Relaxed structures from a DFT study of an ordered monolayer of the amine C12H27N (R-NH2 → RNH2*, R = dodecyl) on bare hexagonal La2O3(0001)

They can include metastable forms, forms that only their symmetry keeps from distorting, and reference structures, such as a clean host or a free molecule. Many lattices were held, and may come from another functional. Learned potentials proposed many of the starting structures, and made any amorphous part.

A slab (24 C, 54 H, 20 La, 2 N and 30 O atoms), relaxed in rev-vdW-DF2 with the first 25 atoms held:
130
Lattice="-9.8216 3.4023 0 0 -6.8046 0 0 0 48" pbc="T T F"
O -1.966 -5.671 1
O -7.859 -2.269 1
O -3.93 -2.269 1
O -0.001 -2.269 1
O -5.894 1.134 1
La -3.93 -4.537 1.603
La -0.001 -4.537 1.603
La -5.894 -1.135 1.603
La -1.965 -1.135 1.603
La -7.858 2.267 1.603
O -5.895 -3.402 3.106
O -1.966 -3.402 3.106
O -7.859 0 3.106
O -3.931 0 3.106
O -0.002 0 3.106
La -1.969 -5.674 4.585
La -7.862 -2.271 4.585
La -3.933 -2.271 4.585
La -0.005 -2.271 4.585
La -5.898 1.131 4.585
O -3.933 -4.539 5.241
O -0.004 -4.539 5.241
O -5.897 -1.137 5.241
O -1.968 -1.137 5.241
O -7.861 2.265 5.241
O -1.962 -5.683 7.029
O -7.85 -2.268 7.042
O -3.931 -2.262 7.036
O -0.02 -2.269 7.01
O -5.898 1.121 7.029
La -3.928 -4.538 7.684
La -0.004 -4.527 7.689
La -5.891 -1.135 7.689
La -1.964 -1.136 7.704
La -7.876 2.251 7.683
O -5.877 -3.455 9.182
O -9.792 -3.411 9.171
O -1.961 -3.45 9.196
O -7.919 0.032 9.159
O -3.924 0.044 9.176
La -7.877 -2.294 10.627
La -5.877 1.163 10.639
La -1.975 -5.661 10.66
La -3.953 -2.26 10.744
La -9.809 1.126 10.767
O -5.955 -1.112 11.228
O -1.956 -1.118 11.297
O -3.921 -4.559 11.395
O -9.814 -1.21 11.356
O -7.803 2.284 11.36
H -9.291 -0.277 13.285
H -5.352 0.096 13.363
N -9.366 0.736 13.445
H -3.801 -3.26 13.51
N -3.904 -2.238 13.451
H -8.432 1.159 13.47
H -2.988 -1.809 13.619
H -1.058 -0.5 13.74
H -5.892 -2.176 14.083
C -4.923 -1.739 14.384
C -5.034 -0.218 14.372
H -1.31 -2.862 14.534
H -4.038 0.234 14.545
C -0.346 -2.327 14.619
H -6.56 2.195 14.567
C -0.587 -0.823 14.689
H -9.43 3.099 14.738
H -2.104 -5.336 15.039
H -7.015 -0.175 15.241
H -4.728 -2.073 15.424
C -6.02 0.274 15.431
C -6.164 1.794 15.522
H -5.162 -4.555 15.648
H -9.71 0.728 15.572
H -2.43 -0.921 15.824
H -7.645 -2.645 15.911
C -1.446 -0.415 15.882
C -1.66 -5.711 15.984
H -0.678 -5.207 16.075
H -3.148 -3.386 16.378
H -5.706 -0.11 16.422
H -8.062 1.751 16.563
C -7.067 2.219 16.685
C -7.239 -3.076 16.848
H -0.983 -0.781 16.819
H -6.248 -2.606 16.991
H -3.545 1.013 17.043
C -2.552 -5.314 17.159
C -2.729 -3.805 17.315
H -8.723 -0.75 17.253
H -1.736 -3.33 17.438
H -6.658 1.8 17.626
H -4.206 -1.473 17.749
H -9.14 -3.161 17.883
C -8.146 -2.692 18.017
H -2.129 -5.73 18.095
C -8.316 -1.183 18.189
H -7.322 -0.715 18.326
H -4.623 -3.885 18.357
C -3.626 -3.422 18.491
H -9.814 1.144 18.609
C -3.787 -1.914 18.676
H -2.791 -1.449 18.804
H -7.738 -3.122 18.953
H -5.264 0.398 19.094
H -0.396 -4.664 19.224
H -3.214 -3.863 19.421
C -9.221 -0.799 19.36
C -9.381 0.711 19.533
H -8.383 1.176 19.641
H -5.671 -2.022 19.733
C -4.681 -1.541 19.859
H -1.001 -0.327 19.993
C -4.871 -0.035 20.036
H -3.886 0.445 20.199
H -8.813 -1.233 20.294
H -6.391 -4.517 20.427
H -1.431 -2.76 20.613
C -0.431 -2.302 20.728
H -4.254 -1.967 20.788
C -0.568 -0.789 20.897
H -6.792 -0.158 21.015
H -9.407 3.083 21.066
C -5.812 0.326 21.186
C -6.002 1.833 21.354
H -5.046 -4.474 21.585
H 0 -2.741 21.648
H -1.217 -0.529 21.749
H -5.421 -0.107 22.125
H -6.709 2.068 22.165

A slab (24 C, 54 H, 20 La, 2 N and 30 O atoms), relaxed in rev-vdW-DF2 with the first 25 atoms held:
130
Lattice="-9.8216 3.4023 0 0 -6.8046 0 0 0 48" pbc="T T F"
O -1.966 -5.671 1
O -7.859 -2.269 1
O -3.93 -2.269 1
O -0.001 -2.269 1
O -5.894 1.134 1
La -3.93 -4.537 1.603
La -0.001 -4.537 1.603
La -5.894 -1.135 1.603
La -1.965 -1.135 1.603
La -7.858 2.267 1.603
O -5.895 -3.402 3.106
O -1.966 -3.402 3.106
O -7.859 0 3.106
O -3.931 0 3.106
O -0.002 0 3.106
La -1.969 -5.674 4.585
La -7.862 -2.271 4.585
La -3.933 -2.271 4.585
La -0.005 -2.271 4.585
La -5.898 1.131 4.585
O -3.933 -4.539 5.241
O -0.004 -4.539 5.241
O -5.897 -1.137 5.241
O -1.968 -1.137 5.241
O -7.861 2.265 5.241
O -1.953 -5.688 7.008
O -7.857 -2.259 7.014
O -0.011 -2.274 7.038
O -5.9 1.126 7.025
O -3.941 -2.261 7.058
La -3.913 -4.56 7.679
La -0.005 -4.552 7.706
La -5.916 -1.13 7.691
La -1.965 -1.132 7.691
La -7.865 2.282 7.684
O -1.984 -3.464 9.15
O -9.772 -3.412 9.187
O -5.927 -3.438 9.194
O -7.88 0.035 9.183
O -3.918 0.062 9.155
La -3.934 -2.286 10.589
La -9.8 1.117 10.626
La -5.901 1.161 10.632
La -1.996 -5.678 10.757
La -7.856 -2.289 10.816
O -1.968 -1.199 11.213
O -0.023 -4.521 11.349
O -5.834 -1.1 11.257
O -3.99 -4.489 11.353
O -7.868 2.222 11.409
H -7.734 -0.588 13.277
N -2.467 -5.869 13.439
N -7.684 -1.592 13.488
H -1.561 -1.621 13.491
H -3.369 0.457 13.534
H -2.649 -4.881 13.641
H -6.306 -3.933 13.661
H -5.623 -1.547 13.744
H -0.464 -6.216 13.908
H -8.547 -1.816 13.995
C -6.503 -1.885 14.319
C -1.457 0.358 14.34
C -1.575 -1.154 14.493
C -6.401 -3.377 14.613
H -0.352 -3.728 14.699
H -2.553 -1.405 14.95
H -9.297 1.983 14.9
H -7.35 -3.721 15.071
H -4.285 -3.435 15.077
H -5.076 0.989 15.058
H -1.488 -5.984 15.344
H -6.514 -1.323 15.277
C -0.443 -1.676 15.376
C -5.246 -3.713 15.555
C -0.464 -3.177 15.652
C -5.206 1.619 15.961
H -1.451 -3.467 16.066
H -8.952 -2.257 16.087
H -8.202 0.138 16.215
H -0.458 -1.137 16.344
H -6.188 1.333 16.387
H -5.322 -3.091 16.469
H -3.922 -0.791 16.458
H -3.128 -5.196 16.559
C -9.18 -0.169 16.635
C -9.125 -1.651 16.996
C -4.107 1.301 16.974
H -0.289 -5.376 17.387
H -7.736 -4.036 17.429
C -4.049 -0.174 17.368
H -7.063 -1.628 17.648
H -9.305 0.422 17.564
H -2.647 -2.56 17.764
H -5.023 -0.477 17.8
H -4.257 -4.885 17.88
H -1.964 -0.16 17.95
C -8.044 -1.979 18.025
C -7.953 -3.468 18.354
C -2.935 -0.502 18.362
C -2.844 -1.991 18.694
H -8.941 2.977 18.703
H -6.639 0.946 18.825
H -5.907 -3.442 19.049
H -8.234 -1.406 18.953
H -1.466 -4.371 19.096
H -3.826 -2.344 19.063
H -3.088 0.077 19.293
C -6.895 -3.79 19.408
H -0.789 -1.959 19.374
C -1.772 -2.325 19.731
C -6.811 1.528 19.751
C -1.672 -3.82 20.034
H -7.79 1.188 20.144
H -5.452 -0.891 20.191
H -7.105 -3.212 20.329
H -0.28 -6.227 20.424
H -2.656 -4.185 20.389
H -4.743 1.542 20.368
H -1.98 -1.771 20.666
H -9.445 -0.395 20.72
C -5.716 1.197 20.766
C -0.605 -4.17 21.071
C -5.637 -0.292 21.098
C -0.516 -5.67 21.345
H -6.582 -0.65 21.541
H -1.475 -6.059 21.727
H -5.889 1.78 21.69
H -4.829 -0.509 21.814
H -0.817 -3.627 22.01
H -9.561 -2.504 22.089

A slab (24 C, 54 H, 20 La, 2 N and 30 O atoms), relaxed in rev-vdW-DF2 with the first 25 atoms held:
130
Lattice="-9.8216 3.4023 0 0 -6.8046 0 0 0 48" pbc="T T F"
O -1.966 -5.671 1
O -7.859 -2.269 1
O -3.93 -2.269 1
O -0.001 -2.269 1
O -5.894 1.134 1
La -3.93 -4.537 1.603
La -0.001 -4.537 1.603
La -5.894 -1.135 1.603
La -1.965 -1.135 1.603
La -7.858 2.267 1.603
O -5.895 -3.402 3.106
O -1.966 -3.402 3.106
O -7.859 0 3.106
O -3.931 0 3.106
O -0.002 0 3.106
La -1.969 -5.674 4.585
La -7.862 -2.271 4.585
La -3.933 -2.271 4.585
La -0.005 -2.271 4.585
La -5.898 1.131 4.585
O -3.933 -4.539 5.241
O -0.004 -4.539 5.241
O -5.897 -1.137 5.241
O -1.968 -1.137 5.241
O -7.861 2.265 5.241
O -1.979 -5.669 7.038
O -7.868 -2.291 7.03
O -3.923 -2.275 7.025
O -9.813 1.14 7.021
O -5.9 1.136 7.027
La -3.944 -4.534 7.693
La -0.002 -4.528 7.683
La -5.901 -1.14 7.685
La -1.958 -1.14 7.682
La -7.854 2.256 7.708
O -5.868 -3.372 9.145
O -0.052 -6.781 9.186
O -1.921 -3.373 9.18
O -7.86 -0.075 9.168
O -3.957 -0.035 9.194
La -1.936 -5.675 10.645
La -7.864 -2.26 10.629
La -3.939 -2.246 10.644
La -0.03 -2.264 10.75
La -5.861 1.136 10.76
O -7.841 2.273 11.212
O -3.881 -4.505 11.253
O -9.82 -1.175 11.383
O -5.918 -1.192 11.377
O -2.013 -1.103 11.36
H -6.319 -0.171 13.253
H -9.169 -3.084 13.44
H -3.561 -4.689 13.494
H -0.614 -3.225 13.539
H -4.018 -0.334 13.458
N -5.826 0.699 13.504
N -9.805 0.984 13.453
H -8.863 0.622 13.636
H -1.314 -0.965 14.129
H -6.414 1.254 14.132
C -4.552 0.337 14.156
C -3.686 -5.246 14.442
C -9.118 -3.627 14.402
C -0.321 -1.357 14.413
H -8.095 2.754 14.465
H -8.223 -1.002 14.747
H -2.683 -5.6 14.752
H -3.203 -2.529 14.885
H -4.718 -0.235 15.093
H -5.224 -3.919 15.229
H -0.404 -1.75 15.447
H -0.515 -5.591 15.46
C -4.233 -4.318 15.527
C -9.341 -2.663 15.566
C -8.284 -1.567 15.697
C -3.293 -3.144 15.802
H -7.284 -2.025 15.839
H -2.275 -3.538 16.003
H -7.615 1.162 16.099
H -2.655 -0.5 16.31
H -4.396 -4.89 16.463
H -9.383 -3.235 16.514
H -9.616 -0.215 16.729
H -4.736 -1.857 16.779
C -8.591 -0.619 16.857
C -3.722 -2.26 16.973
C -7.615 0.545 17.019
H -6.582 0.155 17.125
C -2.755 -1.105 17.231
H -1.744 -1.515 17.429
H -6.972 -3.581 17.503
H -2.152 -5.225 17.659
H -8.619 -1.202 17.798
H -3.813 -2.878 17.887
H -8.988 1.817 18.102
H -4.174 0.205 18.212
C -7.955 1.431 18.219
C -6.997 -4.2 18.421
C -3.155 -0.193 18.389
C -2.181 -5.835 18.583
H -5.966 -4.585 18.55
H -1.155 -6.237 18.706
H -6.359 -1.535 18.925
H -1.49 -3.189 19.006
H -7.972 0.81 19.135
H -3.22 -0.784 19.322
H -8.395 -2.935 19.482
C -7.366 -3.324 19.619
H -3.535 -4.528 19.654
C -2.511 -4.936 19.773
C -6.408 -2.153 19.843
C -1.52 -3.785 19.939
H -5.383 -2.543 19.998
H -0.499 -4.199 20.064
H -0.801 -1.102 20.339
H -5.767 0.538 20.361
H -7.399 -3.949 20.532
H -2.532 -5.542 20.699
H -7.819 -0.878 20.868
H -2.855 -2.452 20.992
C -6.796 -1.269 21.029
C -1.835 -2.861 21.116
C -0.831 -1.717 21.255
C -5.83 -0.107 21.254
H -9.633 1.298 21.422
H -4.811 -0.474 21.465
H -6.851 -1.891 21.942
H -1.857 -3.455 22.049
H -1.079 -1.052 22.098
H -6.14 0.524 22.102
